Q: What does PET-OMat-S (machine-learned potential) give for FeAlAu2O4 in R-3m?
A: The cell volume per atom is 12 Å^3/atom.

Q: What does GAM give for GaIrCa2O6 in C2/m (+1.5% biaxial strain in the (010) plane)?
A: The calculated E_gap is 0.0 eV.

Task: estimate the DFT-PBEsol result for Cu2LuMg in Fm-3m (remark: without LO-TO splitting).
Answer: highest-frequency Γ mode without LO–TO splitting 244 cm⁻¹

Task: estimate the MACE-MPA-0+D3(BJ) (machine-learned potential) result for Mg2SnSiN4 in I-4 (-3% biaxial strain in the (001) plane).
Answer: cell volume per atom 12 Å^3/atom

Q: What does BEEF-vdW give for RhTa5 in Cmmm?
A: The E_form is -0.2 eV atom⁻¹.

Task: estimate the DD-r2SCANH result for C10F8 in P2_1/c.
Answer: calculated minimum direct energy gap 5.886 eV

Q: What does DFT (LDA) give for TaMo4Se10 in P1 (at 1.5 GPa)?
A: The density of states within about 0.4 eV of the Fermi energy is 0.334 states/eV per atom.

Q: What does DFT-PBEsol give for Hf5Ta4 in P-3m1?
A: The cell volume per atom is 20 Å^3/atom.

Task: estimate the PET-OMat-S (machine-learned potential) result for Pd2RhFe in P4/mmm (remark: without LO-TO splitting).
Answer: highest-frequency Γ mode without LO–TO splitting 217 cm⁻¹

Task: estimate the DFT-PBEsol result for MnFeCd in Pnma.
Answer: density of states within about 0.4 eV of the Fermi energy 0.968 states/eV per atom, spin polarisation in the vicinity of the Fermi level -34.39 %, polycrystalline shear modulus in the Voigt-Reuss-Hill approximation 34.04 GPa, E_Hill 91.35 GPa, maximum local spin moment 3.181 μ_B and isotropic Poisson ratio (VRH) 0.342

Q: What does HSE06+D3 give for C12H12As2S2 in P-1 (at 3 GPa)?
A: The calculated minimum direct energy gap is 2.413 eV and the harmonic mean of the directional hole effective masses is 0.966 mₑ.

Task: estimate the MACE-MPA-0 (machine-learned potential) result for Sn3Ge12Si in P3m1.
Answer: elastic stiffness c44 28.11 GPa, isotropic Poisson ratio (VRH) 0.289, empirically estimated Vickers hardness 4.718 GPa, aggregate compressional wave velocity VP 4.526 km/s, transverse sound velocity vt of the polycrystalline aggregate 2.464 km/s and elastic Debye temperature θD 278.7 K

Task: estimate the DFT-r2SCAN result for ZnPb2Ge2O7 in P-42_1m.
Answer: cell volume per atom 15 Å^3/atom

Task: estimate the DFT-r2SCAN result for Lu2Ba2O5 in C2/m.
Answer: electron band mass 0.42 mₑ

Task: estimate the HLE17 result for Fe2HfO in Cmmm (spins parallel).
Answer: net spin moment 1.4 μ_B/atom

Task: estimate the r2SCAN+SOC result for Mo4Ti3 in I4/mmm (-1.6% biaxial strain in the (001) plane).
Answer: calculated E_gap 0.0 eV

Q: What does DFT-PBEsol give for MnK2F4 in Fmmm (on the lattice of Rb2MnF4)?
A: The maximum local spin moment is 4.392 μ_B.
In experiments on unstrained MnK2F4 (phase not stated), the ordered moment is 4.54 μB (for Mn, 4.2 K, neutron diffraction).

Q: What does DFT-HSE06 give for BiPb2SbTe5 in P1 (on the lattice of Sn2BiSbTe5)?
A: The calculated E_gap is 0.5 eV.

Q: What does DFT-HSE06 give for AlIn4P3SbAs in Cm (P1 order with 67% unlike pairs)?
A: The total-energy difference E − E(ordered Cm) is 3.517 meV atom⁻¹.

Q: What does DFT-r2SCAN give for SiO2 in P6_322 (-1% uniaxial strain along [1-100])?
A: The electron band mass is 0.57 mₑ.
As measured, SiO2 (amorphous) has an electron mass of 0.5 m_e (film, tunnelling effective mass, thermally grown thin oxide, Fowler-Nordheim tunnelling).

Task: estimate the MACE-MPA-0 (machine-learned potential) result for Cd6SSeTe4 in P-3m1.
Answer: polycrystalline shear modulus in the Voigt-Reuss-Hill approximation 17.35 GPa, E_Hill 46.16 GPa, elastic stiffness c11 66.19 GPa, elastic stiffness c12 35.58 GPa, elastic stiffness c13 33.92 GPa and elastic stiffness c33 69.94 GPa

Task: estimate the rVV10 result for Nb2MoWS8 in Pmm2.
Answer: wavenumber of the lowest-lying optical phonon at the Brillouin zone centre (negative if imaginary) 22.81 cm⁻¹

Task: estimate the DFT-PBEsol result for Sn2Cd3Se2Te3 in C2/m (-1.5% biaxial strain in the (001) plane).
Answer: cell volume per atom 26 Å^3/atom

Q: What does TPSS give for MnTiO4 in P2_1/c (remark: doubtful: it includes the strain energy of another functional's geometry)?
A: The E_form is -2.4 eV atom⁻¹.